Calculated properties

Compound	Space group	Theory	ΔE_f [eV atom⁻¹]	lab value
ZrSi2-type hafnium digermanide	-	r²SCAN	-0.5	-
KClF6	R-3m	r²SCAN	-1.3	-
alpha-NaMnO2	C2/m	r2SCAN+U	-2.0	-
TiPdPt₂	P4/nmm, tetragonal	r²SCAN	-0.8	-
strontium amide	I4₁/amd, tetragonal	r²SCAN	-0.6	formation enthalpy = -83.2 kcal/mol, or -0.515 eV/atom (298 K)
NaTa₃N₄	P3̄m1, trigonal	PBE	-0.9	-
BaAcTl₂	Fm3̄m, cubic	r2SCAN+rVV10	-0.5	-
SrSc2O4	Fd-3m	r²SCAN	-3.6	-
V₆Au₂Al₂C₃	P3̄m1, trigonal	r²SCAN	-0.5	-
LiY2Ru	P4/mmm	r2SCAN+rVV10	-0.2	-
Ba₃TiTe₅	Imm2, orthorhombic	r2SCAN+rVV10	-1.6	-
Ru₂Ga₂Al	I4/mmm, tetragonal	r²SCAN	-0.5	-
AuBe₂	Fd3̄m, cubic	PBE	-0.1	-
PdGa₅	I4/mcm, tetragonal	r²SCAN	-0.2	-
MgAl₂Te₄	P3m1, trigonal	vdW-DF3-opt2	-0.5	-
Pt₂PbSn₂	P6₃/mmc, hexagonal	LDA	-0.4	-
Cd₃Br₂	P3̄m1, trigonal	r2SCAN+rVV10	-0.4	-
Li₂Ac₃Rh₇	R3̄m, rhombohedral	r²SCAN	-0.5	-
AcNiGe₂	Cmcm, orthorhombic	r²SCAN	-0.7	-
Cu₂ZnSiO₄	C2/m, monoclinic	r²SCAN	-1.6	-
CsPtGa	P4/nmm	PBE	-0.4	-
Li₇Sr₂CuN₄	Imm2, orthorhombic	r²SCAN	-0.5	-
PdPtF₆	R3̄, rhombohedral	r²SCAN	-1.5	-
Rh2CuGa	Fm-3m	r²SCAN	-0.4	-
Ba₃Mg₆Bi₅Sb	P3m1, trigonal	HSE06	-0.8	-
BiSn₇F₃₂	P4/mmm, tetragonal	optB86b-vdW	-2.4	-
K₈OBr₆	Fm3̄m, cubic	r²SCAN	-1.8	-
CsNa₃O₂	R3m, rhombohedral	r²SCAN	-1.2	-
BaAuGa	Pnma, orthorhombic	r²SCAN	-0.6	-
Ba₃Se₂F₂	I2₁3, cubic	r2SCAN+rVV10	-2.8	-
Mo₂MnB₄	Immm, orthorhombic	r²SCAN	-0.4	-
PrPaO₄	P4/mmm, tetragonal	r²SCAN	-3.9	-